Calculated properties

We ran r2SCAN+rVV10 on monoclinic K3La2AcSe6 (space group C2/m) and found that its calculated band gap is 2.7 eV.
When rhombohedral Ti3V3Pt2 (space group R32) is calculated with DFT (r2SCAN), the calculated band gap is 0.0 eV.
When YNiGaGe2 (space group Cmmm) is calculated with hybrid DFT (HSE06), the calculated band gap is 0.0 eV.
We ran hybrid DFT (HSE06) on monoclinic CaLaTi2O6 (space group Pc) and found that its calculated band gap is 0.9 eV.
When monoclinic RbCe(SO4)2·H2O (space group P2_1/c) is calculated with r2SCAN+U, the calculated band gap is 2.0 eV.
When monoclinic Co3O5F (space group P2/m) is calculated with hybrid DFT (HSE06), the calculated band gap is 0.4 eV.
We ran DFT (r2SCAN) on Gd3FeGaS7 (space group P63) and found that its calculated band gap is 0.7 eV.
We ran hybrid DFT (HSE06) on tetragonal Ag3CrO4Cl (space group P4/nmm) and found that its calculated band gap is 2.3 eV.
When monoclinic Cs4PuF10 (space group C2/m) is calculated with r2SCAN+U, the calculated band gap is 1.8 eV.
When cubic Mg2Rh6N (space group Fm-3m) is calculated with DFT (r2SCAN), the calculated band gap is 0.0 eV.
When CaFeO2I (space group C2/m) is calculated with hybrid DFT (HSE06), the calculated band gap is 2.4 eV.
When trigonal ordered Rb1.5K0.5TeO3 (space group P-3m1) is calculated with hybrid DFT (HSE06), the calculated band gap is 4.7 eV.